Computed values

Nd2O2Te(103) on top of AlInAs2(100) [zincblende (110)] | r²SCAN+rVV10 with HSE06 band edges (remark: 4f levels left out) | valence offset (film less substrate) -0.79 eV | conduction offset (film less substrate) -0.02 eV
I-42d MgGeP2(110) on I-42d AgGaS2(110) | HSE06 (remark: not checked against measurements) | valence offset (film less substrate) 0.43 eV | conduction offset (film less substrate) 0.23 eV
cubic ZnS(100) on top of Cu2WS4(001) | r²SCAN+rVV10 with HSE06 band edges | valence offset (film less substrate) 1.04 eV | conduction offset (film less substrate) 2.15 eV
GaAs(110) on top of CuGaSe2(110) | r²SCAN+rVV10 with HSE06 band edges | valence offset (film less substrate) 0.35 eV
KI(110) on top of In2O3(110) | r²SCAN+rVV10 with HSE06 band edges | valence offset (film less substrate) 0.57 eV | conduction offset (film less substrate) 2.68 eV
Si(110) on top of GaAs(110) | HSE06 | valence offset (film less substrate) -0.27 eV; vs measured: the interface of Si with GaAs: valence band offset = 0.05 eV (Si's edge is the higher, (110) face, amorphous Si on GaAs(110), photoemission)
rhombohedral InSe(0001) on top of SrO(100) | r²SCAN+rVV10 with HSE06 band edges | valence offset (film less substrate) -0.11 eV | conduction offset (film less substrate) -3.76 eV
InVO4(010) on top of Ba2ZrO4(110) | r²SCAN+rVV10 with HSE06 band edges | valence offset (film less substrate) -2.41 eV | conduction offset (film less substrate) -2.37 eV
YVO4(110) on top of 4H SiC(10-10) | r²SCAN+rVV10 with HSE06 band edges | valence offset (film less substrate) -2.71 eV | conduction offset (film less substrate) -1.39 eV
F-43m BN(110) on C2/m SrBi2O4(100) | r²SCAN+rVV10 with HSE06 band edges | valence offset (film less substrate) -0.20 eV | conduction offset (film less substrate) 2.06 eV
CuAlS2(101) on top of CuGaS2(101), fit 2 | r²SCAN+rVV10 with HSE06 band edges (remark: not checked against measurements) | valence offset (film less substrate) -0.30 eV | conduction offset (film less substrate) 0.65 eV
cubic CdS(110) on top of InGaAs2(112) [zincblende (110)], fit 2 | r²SCAN+rVV10 with dielectric-dependent hybrid r²SCAN band edges (remark: not checked against measurements) | valence offset (film less substrate) -1.69 eV | conduction offset (film less substrate) 0.33 eV
FeS2(100) on top of BaWO4(001) | r²SCAN+rVV10 with HSE06 band edges | valence offset (film less substrate) 2.62 eV | conduction offset (film less substrate) -1.35 eV
I4/mmm K2MgH4(001) on P-3m1 Nd2O2S(01-11) | r²SCAN+rVV10 with HSE06 band edges (remark: 4f levels left out) | valence offset (film less substrate) 0.54 eV | conduction offset (film less substrate) 1.25 eV
Cmc21 Si2N2O(110) on Pbcn BiVO4(010) | r²SCAN+rVV10 with HSE06 band edges | valence offset (film less substrate) 0.24 eV | conduction offset (film less substrate) 3.34 eV
BAs(110) on top of cubic La2O3(110) | r²SCAN+rVV10 with HSE06 band edges | valence offset (film less substrate) 1.84 eV | conduction offset (film less substrate) -1.32 eV